First-principles data

Sr₂Al (I4/mmm, tetragonal) by r²SCAN -> electronic density of states at the Fermi level N(EF) 0.44 per eV per atom, Sommerfeld parameter γ from the bare DOS at EF 3.12 mJ/(mol K²)
La₆CAs₂ (P2₁/c, monoclinic) by r2SCAN+rVV10 -> electronic density of states at the Fermi level N(EF) 0.57 per eV per atom, Sommerfeld parameter γ from the bare DOS at EF 12.06 mJ/(mol K²)